| crystal | space group | method | remark | result | expt. |
|---|---|---|---|---|---|
| Na2TiF6 | P-31m | r2SCAN+D3(BJ)-ATM | - | average high-frequency dielectric constant 2.171; isotropically averaged refractive index n(λ → ∞) 1.474; signed birefringence (n$_ε$ − n$_ω$) 0.009 | Na2TiF6 (P321): refractive index = 1.419 (at 589 nm, middle principal value) |
| Cd$_3$Mg$_3$S$_4$Te$_2$ | P3m1 | DFT-PBEsol | without LO-TO splitting | highest-frequency Γ mode without LO–TO splitting 386 cm-1 | - |